Calculated properties

- Au<sub>2</sub>Cu<sub>8</sub>Ni (#12): r²SCAN N_3d(E<sub>F</sub>) of Ni in states/(eV·Ni atom) 0.83, N_3d(E<sub>F</sub>) of Cu in states/(eV·Cu atom) 0.11, N_5d(E<sub>F</sub>) of Au in states/(eV·Au atom) 0.078
- Au<sub>2</sub>La<sub>4</sub>N (#139): r²SCAN E<sub>form</sub> -0.94 eV/atom
- RhHf<sub>3</sub>O (#63): r²SCAN (remark: metallic, and in good metals electrons carry most of the heat) bulk modulus divided by modulus of rigidity 2.12, longitudinal sound velocity 4.69 km s⁻¹, shear-wave speed c<sub>s</sub> 2.53 km s⁻¹, v<sub>m</sub> 2.82 km s⁻¹, Debye temperature (Θ<sub>D</sub>) 332 K, minimum lattice thermal conductivity 0.85 W/mK
- Fe<sub>3</sub>Cr (#71): r²SCAN electric field gradient (EFG) V<sub>zz</sub> at chromium nuclei 0.95 ×10²¹ V/m², asymmetry parameter of the electric field gradient at Cr 0.28, absolute value of eQV_zz/h at the chromium nucleus 3.44 MHz, highest zero-field quadrupole resonance frequency of the Cr nuclei 1.74 MHz
- Ag<sub>12</sub>La (#139): r²SCAN elastic stiffness constant C<sub>11</sub> 147 GPa, elastic stiffness constant C<sub>12</sub> 57.8 GPa, elastic stiffness constant C<sub>13</sub> 69.1 GPa, elastic stiffness constant C<sub>33</sub> 135 GPa, elastic stiffness constant C<sub>44</sub> 23.0 GPa, elastic stiffness constant C<sub>66</sub> 14.9 GPa
- GaCuLa (#12): r²SCAN mean Bader basin volume V<sub>Bader</sub> of La 23.0 Å^3, mean Bader basin volume V<sub>Bader</sub> of Cu 19.6 Å^3, mean Bader basin volume V<sub>Bader</sub> of Ga 22.0 Å^3
- Hf4PdC3 (R-3m): r²SCAN unscreened Drude plasma frequency ħω_p 3.18 eV, minimum unscreened ħω_p over polarizations 2.65 eV, lowest plasmon energy 17.90 eV, solar absorptance of an opaque sample 47 %, T<sub>lum</sub> (film thickness 10 nm) 31 %, bandwidth of hyperbolic dispersion 0.00 eV
- Ba2RuIrSi2 (P-4m2): r²SCAN+rVV10 interband ε<sub>2</sub> at 3 eV 8.6, interband ε<sub>2</sub> at 5 eV 4.9
- In<sub>3</sub>RhNi<sub>2</sub>Y<sub>3</sub> (#189): r²SCAN electric field gradient (EFG) V<sub>zz</sub> at yttrium nuclei 0.21 ×10²¹ V/m², asymmetry parameter of the electric field gradient at Y 0.92, electric field gradient (EFG) V<sub>zz</sub> at nickel nuclei 6.35 ×10²¹ V/m², asymmetry parameter of the electric field gradient at Ni 0.00, absolute value of eQV_zz/h at the nickel nucleus 24.9 MHz, highest zero-field quadrupole resonance frequency of the Ni nuclei 12.4 MHz
- SnMnMgF<sub>6</sub> (#149): r²SCAN+U number of electrons in occupied 2p states per F atom 5.7, mean energy of the filled fluorine 2p states measured from the valence band edge -4.67 eV
- Mg<sub>2</sub>CaBr<sub>6</sub> (#12): r²SCAN+rVV10 number of electrons in occupied 4p states per Br atom 5.7, mean energy of the filled bromine 4p states measured from the valence band edge -1.43 eV
- Ca3P4 (Fdd2): r²SCAN elastic stiffness constant C<sub>44</sub> 38.3 GPa, elastic stiffness constant C<sub>55</sub> 31.2 GPa, elastic stiffness constant C<sub>66</sub> 36.5 GPa
- Co<sub>2</sub>YAs<sub>2</sub> (#129): r²SCAN interband ε<sub>2</sub> at 3 eV 12, interband ε<sub>2</sub> at 5 eV 11
- NbOIBrCl (#5): r²SCAN+rVV10 absolute value of eQV_zz/h at the oxygen nucleus 1.05 MHz, highest zero-field quadrupole resonance frequency of the O nuclei 0.309 MHz, electric field gradient (EFG) V<sub>zz</sub> at iodine nuclei 22.9 ×10²¹ V/m², asymmetry parameter of the electric field gradient at I 0.67, absolute value of eQV_zz/h at the iodine nucleus 381 MHz, highest zero-field quadrupole resonance frequency of the I nuclei 107 MHz
- Mo3Ru2N (P4132): r²SCAN (remark: metallic, and in good metals electrons carry most of the heat) bulk modulus divided by modulus of rigidity 2.76, longitudinal sound velocity 6.65 km s⁻¹, shear-wave speed c<sub>s</sub> 3.28 km s⁻¹, v<sub>m</sub> 3.69 km s⁻¹, Debye temperature (Θ<sub>D</sub>) 466 K, minimum lattice thermal conductivity 1.3 W/mK
- CuYSrTeS<sub>2</sub> (#63): HSE06 calculated electronic band gap 1.48 eV